Simulation summary

1. Ba2(CN2)Cl2 [No. 12]: HSE calculated band gap 5.13 eV
2. Hg6Sb5Br7 [Pa-3]: r2SCAN+rVV10 incompressibility 37 GPa
3. Zn3In2Te6 [No. 5]: HSE calculated band gap 1.61 eV
4. Mg2Sn2AsP3 [C2]: r2SCANh calculated minimum vertical gap between the valence and conduction bands 2.06 eV, calculated band gap with SOC 2.04 eV, ρ_calc 3.70 g/cm³, energy above the convex hull of competing phases 2 meV/atom